Within DFT (r2SCAN), CaLa (R3̄m, rhombohedral) is found to have a density of states within about 0.2 eV of the Fermi level of 1.752 states/eV per atom, a mean Fermi velocity of 2.782 10⁵ m/s, a Drude plasma energy (mean over directions) of 3.738 eV, a Drude plasma energy (in the basal plane) of 3.899 eV, a Drude plasma energy (along c) of 3.395 eV and a resistivity times mean free path, ρλ (mean over directions) of 11.87 10⁻¹⁶ Ω m². ordered TiP₀.₂₅Sb₀.₇₅ (Cmmm, orthorhombic) was studied in PBEsol+SOC, where its density of states within about 0.2 eV of the Fermi level equals 0.586 states/eV per atom. CuZr₆P₂ (P6̄2m, hexagonal) was studied in DFT (r2SCAN), where its density of states within about 0.2 eV of the Fermi level equals 0.871 states/eV per atom. SnCu₂ (Fm3̄m, cubic) was studied in WC, where its density of states within about 0.2 eV of the Fermi level equals 0.386 states/eV per atom and its mean Fermi velocity equals 10.99 10⁵ m/s. La₂AsO₂ (I4/mmm, tetragonal) was studied in DFT-PBEsol, where its density of states within about 0.2 eV of the Fermi level equals 0.214 states/eV per atom, its shear modulus (Hill average) equals 29.14 GPa, its Young's modulus (Hill average) equals 76.62 GPa, its elastic constant C11 equals 126.4 GPa, its elastic constant C12 equals 55.90 GPa and its elastic constant C13 equals 38.02 GPa. Ir₂Sc₃YMg₄ (Amm2, orthorhombic) (-0.75% biaxial strain in the (010) plane) was studied in DFT (r2SCAN) (remark: doubtful), where its density of states within about 0.2 eV of the Fermi level equals 0.459 states/eV per atom. NiCa₂ (I4/mcm, tetragonal) (on the lattice of Ca2Rh) was studied in BEEF-vdW, where its density of states within about 0.2 eV of the Fermi level equals 0.689 states/eV per atom. BaIn2Ga2 (I4/mmm) (at 6 GPa) was studied in AM05, where its density of states within about 0.2 eV of the Fermi level equals 0.206 states/eV per atom.